DFT results

[B1WC] trigonal Hf1 N2 Zn1 in P3m1, No. 156, at a pressure of 20 GPa: calculated min. direct gap = 4.135 eV